DFT results

* TiNbN$_{2}$ (space group P2/m), (001) plane strained biaxially by -0.8%: DFT-LDA near-Fermi-level density of states (DOS, window half-width ≈ 0.4 eV) 0.408 states/eV per atom, E(ε) − E(0) 2.182 meV per atom, average in-plane stress (σ$_{xx}$ + σ$_{yy}$)/2 (tensile > 0) -4.463 GPa
* HfVO$_{4}$ (space group P2$_{1}$/c), +1.6% axial strain in the [010] direction: DFT (PBEsol) (remark: doubtful) near-Fermi-level density of states (DOS, window half-width ≈ 0.4 eV) 0.421 states/eV per atom